{"formula": "an O vacancy with 2 N in place of 2 O beside it near the interface of amorphous SiO2 on amorphous InGaZnO4 (model 2)", "case": "2.3 Å into the amorphous InGaZnO4 from interface 1", "xc": "r2SCAN", "remark": "one site in one model; the defect moves or rebonds away from this site; an unsure charge correction; a lower structure may be missing; involves a charge at which two N have bonded as N2 or its anion; its depth differs with its charge; not checked against measurements", "reaction energy of passivation referenced to N2 and O2 molecules (exothermic < 0), Fermi level at amorphous InGaZnO4 mid-gap [eV]": 4.33}
{"formula": "cation-substituted wurtzite AlN with 25 Mg and 25 Zr atoms per 100 cation sites and the dopants filling neighboring c-plane layers one at a time", "case": "stress-free conditions, Al24Mg12Zr12N48 computational cell, 48 formula units reversing polarization by the lowest-barrier unconstrained path located", "xc": "LDA", "remark": "not checked against measurements; its saddle is one of uniform reversal", "switching barrier Eb [meV per formula unit]": 32.6}
{"formula": "bare hexagonal La2O3(0001)", "case": "Ru atom (bonded to 4 O, and to O of the surface) of intact adsorbed RuO4, coverage 0.83 per nm²", "xc": "r2SCAN ΔSCF on r2SCAN+rVV10 geometries", "remark": "its lab check passed, but had no case like this; its calibration, in a metal, may not carry over; a little less sure, as it converged slowly; functionals disagree widely; less sure for a transition metal in a compound", "Ru 3d5/2 core ionization energy (relative to the vacuum level of the surface with no adsorbate, calibrated using one experimental peak) [eV]": 291.18}
{"formula": "interstitial-type B defect near the boundary of non-crystalline HfO2 on non-crystalline InGaZn4O7", "case": "1.3 Å into the amorphous InGaZn4O7 from interface 2, bonded to 4 O at charge +3, Fermi level at the VBM of amorphous InGaZn4O7, against α-rhombohedral B", "xc": "r2SCAN", "remark": "one site in one model; includes a wider rearrangement of the stack; not converged with the cell's size; not checked against measurements", "ΔHf (q = +3) [eV]": -8.48}
{"formula": "gas-phase protolysis SiCl(CH3)3 + CH3C(O)OH → SiCl(CH3)2(OC(CH3)(O)) + CH4", "xc": "CCSD(T)//ωB97X-D3(BJ)", "remark": "the same calculation in ωB97M-V missed its lab check on activation energies", "activation enthalpy ΔH‡ at 298 K for the singlet pathway from isolated reactants [kJ mol⁻¹]": 151.6}
{"formula": "clean GaN(10-10) slab", "case": "O atom (bonded to O, and to Ga of the surface) of intact adsorbed O3, θ = 1.01 nm⁻²", "xc": "PBEsol ΔSCF on r2SCAN+rVV10 geometries", "remark": "its lab check passed, but had no case like this; at best metastable, as a reacted form is lower; less sure, as electrons probably drifted into a level that the hole pulls down", "O 1s core ionization energy (relative to the vacuum level of the surface with no adsorbate, calibrated using one experimental peak) [eV]": 536.72}
{"formula": "Bi at the Cu(111)/N-terminated wurtzite AlN(000-1) coincidence interface", "case": "0.72 nm² of interface per solute atom, surface cell ratio 13:9, relative rotation 13.9°, residual AlN strain -2.2% / -2.2%", "xc": "RPBE", "remark": "not checked against measurements; an idealized interface, with no sites tried inside the AlN; the cell's two interfaces act on each other across the thin layer; may depend strongly on the coverage", "minimum segregation energy over all sites, relative to a substitutional site in bulk Cu (negative if bound) [eV]": -1.33}
{"formula": "amorphous In-Zn oxide (In:Zn = 1:3)", "case": "O atom (bonded to 3 In and 1 Zn at 2.07 to 2.45 Å), defect-free, quenched sample 7", "xc": "r2SCAN with semicore states", "remark": "such values missed their lab check; a learned potential made the glass", "¹⁷O QCC (C_Q) [MHz]": 4.16}